hybrid DFT (HSE06) predicts that SrCuNiP2 (space group I-4m2) has a density of states within about 0.4 eV of the Fermi energy of 0.234 states/eV per atom.